Computed values

formula, symmetry, case, expt., theory, result
LiZnMn2S4, #82, -, -, r²SCAN, V/N 20.4 Å3/atom
LiLuPb, #194, -, -, r²SCAN, heat of formation -0.56 eV/atom
potassium closo-dodecaborate, #202, -, -, GW (G0W0 from r2SCAN), calculated band gap 8.23 eV
Ac2NiFeO6, #225, -, -, r²SCAN, magnetic moment 0.00 μ_B/atom
nickel manganite, #74, -, NiMn2O4 (Fd-3m): saturation moment per atom 0.0943 μB (cation distribution parameter y = 0.80), PBE, max. atomic moment 3.47 μ_B; saturation magnetic polarisation Js 0.00 T; modulus of the electron spin polarization P(EF) 100 %; FM stabilisation energy against the most favourable competing order -143 meV per magnetic atom
Sc3Ni6SiB2, #166, -, -, r²SCAN, bulk modulus B 174 GPa
V2OF5, #46, -, -, r2SCAN+U, max. atomic moment 1.54 μ_B; saturation magnetic polarisation Js 0.26 T; FM stabilisation energy against the most favourable competing order 1 meV per magnetic atom
LiRhIrSb, P4/nmm, no spin, -, r²SCAN, crystal density 12.12 g cm⁻³; cohesive energy of the solid 4.62 eV/atom; total density of states (TDOS) at EF 0.32 per eV per atom
Ce2CoIn8, #123, -, -, PBE, shear elastic modulus 37.3 GPa; elastic modulus 93 GPa
LiC3I, #147, -, -, r2SCAN+rVV10, magnetic moment 0.00 μ_B/atom
TlSnF3, #160, -, -, HSE06, calculated minimum direct energy gap 3.43 eV
Sc5Ir13Pt2, #123, -, -, r²SCAN, bulk modulus B 258 GPa
lutetium oxide fluoride, #166, -, -, HSE06, calculated band gap 6.39 eV
Mg3TiH8, #221, -, -, r²SCAN, max. atomic moment 0.86 μ_B; saturation magnetic polarisation Js 0.00 T; FM stabilisation energy against the most favourable competing order -243 meV per magnetic atom
RbCr2F6, #99, -, -, HSE06, lowering of the HSE06 energy gap when all spins are set parallel 0.78 eV; HSE06 band gap in the ferromagnetic state 0.87 eV
CdFeO3, P-1, -, -, r2SCAN+U, max. atomic moment 3.30 μ_B; saturation magnetic polarisation Js 0.00 T; FM stabilisation energy against the most favourable competing order -57.3 meV per magnetic atom
LiNi7, #225, -, -, PBE, heat of formation -0.03 eV/atom
Sc2MnCo2Ni, #12, -, -, r²SCAN, magnetic moment 0.81 μ_B/atom
PmBiO3, #5, -, -, r²SCAN, heat of formation -2.43 eV/atom
anti-K2NiF4-type Ca4As2O, -, -, -, r2SCAN+rVV10, calculated minimum direct energy gap 1.79 eV
NaFeZr2F11, C2/m, -, -, PBE, magnetic moment 0.00 μ_B/atom
CsBiTeO6, #149, -, -, r²SCAN, V/N 19.3 Å3/atom
Na2Ni3(PO4)2(OH)2, #12, -, -, r2SCAN+U, calculated band gap 4.02 eV
Na2HgHfF8, I-4, -, -, mBJ, calculated Tran–Blaha modified Becke–Johnson (TB-mBJ) electronic band gap 6.55 eV